First-principles data

Compound  Space group  Method  Result
OsRhLi4O6  C2, No. 5  r2SCAN  field gradient Vzz (Rh) -0.39 ×10²¹ V/m²; field gradient's asymmetry (Rh) 0.14; field gradient Vzz (Os) -2.54 ×10²¹ V/m²; field gradient's asymmetry (Os) 0.14; quadrupole coupling size (Os) 52.8 MHz; highest NQR line (Os) 26.5 MHz
Co4Ni15Ga  P4/mmm  r2SCAN  field gradient Vzz (Ga) -0.09 ×10²¹ V/m²; field gradient's asymmetry (Ga) 0.00; quadrupole coupling size (Ga) 0.372 MHz; highest NQR line (Ga) 0.186 MHz
Ti3Ru2Pt  P4/mmm  r2SCAN  field gradient Vzz (Pt) -7.38 ×10²¹ V/m²; field gradient's asymmetry (Pt) 0.00
Sn4Au2Rh  C2/m, No. 12  r2SCAN  field gradient Vzz (Au) -19.5 ×10²¹ V/m²; field gradient's asymmetry (Au) 0.15; quadrupole coupling size (Au) 258 MHz; highest NQR line (Au) 130 MHz
Au2MnAl  P4/mmm  r2SCAN  field gradient Vzz (Au) -9.44 ×10²¹ V/m²; field gradient's asymmetry (Au) 0.74; quadrupole coupling size (Au) 125 MHz; highest NQR line (Au) 67.8 MHz
Pt2Cu3  C2/m  r2SCAN  field gradient Vzz (Pt) -3.87 ×10²¹ V/m²; field gradient's asymmetry (Pt) 0.58
NiIrSb6  C2/m  r²SCAN+rVV10  field gradient Vzz (Ir) -3.89 ×10²¹ V/m²; field gradient's asymmetry (Ir) 0.47; quadrupole coupling size (Ir) 76.8 MHz; highest NQR line (Ir) 39.8 MHz
Ga4IrRh3Ca2  P-4m2, No. 115  r2SCAN  field gradient Vzz (Ir) 26.0 ×10²¹ V/m²; field gradient's asymmetry (Ir) 0.00
Au2PtIn  I-4m2  r2SCAN  field gradient Vzz (Pt) 3.38 ×10²¹ V/m²; field gradient's asymmetry (Pt) 0.07
AuPtHf  I4mm, No. 107  r2SCAN  field gradient Vzz (Au) -18.0 ×10²¹ V/m²; field gradient's asymmetry (Au) 0.00; quadrupole coupling size (Au) 238 MHz; highest NQR line (Au) 119 MHz
Cr2Sr3O7  Cmce, No. 64  r²SCAN+U  field gradient Vzz (Cr) -6.35 ×10²¹ V/m²; field gradient's asymmetry (Cr) 0.18; quadrupole coupling size (Cr) 23.0 MHz; highest NQR line (Cr) 11.6 MHz
AgIrBa2C  P4/mmm, No. 123  r2SCAN  field gradient Vzz (Ir) -91.3 ×10²¹ V/m²; field gradient's asymmetry (Ir) 0.00